First-principles data

DFT (PBEsol) gives Fe1 Ni5 Pd2 (I4/mmm) (at 1.5 GPa) a mean atomic volume of 11.5 Å³ per atom.
EAM (force field) predicts that Ag1 Cu1 (P4/mmm) (-1% uniaxial strain along [100]) has a ΔE vs. the undeformed cell of 0.950 meV atom⁻¹ and a σ (uniaxial, tension positive) of -2.122 GPa.
PET-OMat-S (machine-learned potential) gives Be1 Hg4 Se5 (I-4) a mean atomic volume of 27.4 Å³ per atom.
SOGGA gives Ag2 Ba1 F8 Ir1 (P2/m) (remark: doubtful: it includes the strain energy of another functional's geometry) a heat of formation of -1.82 eV per atom.
EAM (force field) gives Ag1 Pd6 Pt1 (P4/mmm) a modulus of rigidity (Hill average) of 50.62 GPa, a VRH-averaged elastic modulus E of 139.2 GPa, an elastic stiffness constant C11 of 228.1 GPa, an elastic stiffness constant C12 of 167.9 GPa, an elastic stiffness constant C13 of 163.9 GPa and an elastic stiffness constant C33 of 222.1 GPa.
DFT (PBEsol) gives HfTiFe3Sb2 (R3m) a hole effective mass (harmonic mean over directions) of 0.642 m_e and a median ħω of optical transitions of 2.043 eV.
GW (G0W0 from r2SCAN) gives C2 Mg1 (P42/mnm) (+0.75% biaxial strain in the (110) plane) a calculated bandgap of 4.67 eV.
MACE-MPA-0 (machine-learned potential) predicts that Ni6 Pd5 Pt1 (Pmm2) (remark: without LO-TO splitting) has a highest Γ-point phonon frequency of 236 cm⁻¹.
hybrid DFT (HSE06) gives Co7 Cu1 (P-6m2) (remark: doubtful: the cell isn't fully relaxed) a magnetic moment of 1.80 Bohr magnetons per atom.
hybrid DFT (HSE06) predicts that IrSbTe (P213) (-1% biaxial strain in the (111) plane) has a unit-cell parameter a of 6.376 Å, a mass per unit volume of 11.32 g/cm^3, an average nearest-neighbor distance ⟨dNN⟩ of 2.633 Å, a shortest Ir nearest-neighbour distance of 2.621 Å, a maximum distance from Ir to its first-shell neighbors of 2.663 Å and a strain perpendicular to the (111) plane of 0.696 %. Experimentally, unstrained IrSbTe (pyrite type, P213) has a = 6.397 Å (298 K, ordered) and a density of 11.2 g/cm³ (298 K, ordered, X-ray density).
DFT (PBEsol) predicts that Ruddlesden–Popper Sr3Ru2O7 (I4/mmm) (-2.4% biaxial strain in the (001) plane, other dimensions held) has a magnetic moment of 0.13 Bohr magnetons per atom.
RPA@r2SCAN predicts that B6 Ca1 (Pm-3m) has a heat of formation of -0.43 eV per atom. When it is measured, the formation enthalpy is -28.6 kcal/mol (298 K).